## Ba2SrSb2 in Pnma
r2SCAN meta-GGA results
net magnetic moment: 0.00 μB per atom

## rubidium azide (RbN3) in R-3m
r2SCAN meta-GGA results
net magnetic moment: 0.00 μB per atom

## ZnW2O2S5 in C2
r2SCAN+D4 results
net magnetic moment: 0.00 μB per atom

## BaMnCuP2 in I-4m2
r2SCAN+rVV10 results
net magnetic moment: 0.80 μB per atom

## PbYF7 in P21
r2SCAN meta-GGA results
net magnetic moment: 0.00 μB per atom

## K2ZnS2 in Ibam
r2SCAN meta-GGA results
net magnetic moment: 0.00 μB per atom

## BaIr2Al9 in P6/mmm
r2SCAN meta-GGA results
net magnetic moment: 0.00 μB per atom

## BaPbTi2O6 in R3m
r2SCAN meta-GGA results
net magnetic moment: 0.00 μB per atom

## Th2Ge in I4/mcm
r2SCAN meta-GGA results
net magnetic moment: 0.00 μB per atom

## Ti2MoSb2 in I4/mmm
r2SCAN meta-GGA results
remark: the magnetic order is undecided
net magnetic moment: 0.04 μB per atom

## Ni2Cu3Zn in P4mm
r2SCAN meta-GGA results
remark: the magnetic order is undecided
net magnetic moment: 0.00 μB per atom

## Hf3Mn3BAs2 in P-62m
r2SCAN meta-GGA results
net magnetic moment: 0.91 μB per atom